We ran r2SCAN+rVV10 on Cs3Tl2Br5Cl2 (space group I4/mmm, #139) and found that its states at the Fermi level is 0.17 per eV per atom.
When Ra2ScO3Cl (space group P4/nmm) is calculated with r2SCAN, the formation energy is -3.2 eV per atom.
When BaAg2GeTe3S (space group P1, #1) is calculated with r2SCAN + SOC, the r2SCAN gap with the coupling is 0.25 eV.
We ran r2SCAN on K9Y3Si12O32F2 (space group P-1) and found that its mean Bader charge (K) is 0.88 e, its mean Bader charge (Y) is 2.33 e, its mean Bader charge (Si) is 3.33 e, its mean Bader charge (O) is -1.66 e and its mean Bader charge (F) is -0.88 e.
When ScCoSn (space group Cmcm) is calculated with r2SCAN, the mean Bader basin volume (Sc) is 11.9 Å³, the mean Bader basin volume (Co) is 15.5 Å³ and the mean Bader basin volume (Sn) is 26.3 Å³.
When C9H7BrN2O4 (space group P21, #4) is calculated with r2SCAN+rVV10, the distance to the next valence band is 0.29 eV.
We ran r2SCAN+rVV10 on K3PrBi2Se6 (space group C2/m, #12) and found that its electron mass (along a) is 0.42 m_e, its electron mass (along b) is 0.43 m_e and its electron mass (normal to the ab plane) is 5.5 m_e.
We ran r2SCAN+rVV10 on BaLaAgTe2S (space group Cmcm, #63) and found that its elastic constant (C11) is 77.7 GPa, its elastic constant (C12) is 30.7 GPa, its elastic constant (C13) is 25.7 GPa, its elastic constant (C22) is 65.0 GPa, its elastic constant (C23) is 30.3 GPa and its elastic constant (C33) is 89.9 GPa.
When ZrSbS4 (space group C2/m, #12) is calculated with r2SCAN+rVV10, the formation energy is -1.0 eV per atom.
We ran r2SCAN on Ni2AuAl (space group Pmmn, #59) and found that its nearest neighbours (Ni–Al) is 2.51 Å and its nearest neighbours (Ni–Au) is 2.60 Å.
We ran r2SCAN+U on BaCaMnF7 (space group P21/c, #14) and found that its net magnetic moment is 0.0 μB per atom.
We ran r2SCAN on Au7ZnAl2 (space group I4/mmm) (remark: metallic, and in good metals electrons carry most of the heat) and found that its bulk over shear modulus is 5.88, its longitudinal sound speed is 3.33 km/s, its transverse sound speed is 1.24 km/s, its mean sound speed is 1.41 km/s, its Debye temperature is 161 K and its minimum lattice thermal conductivity is 0.48 W/(m K).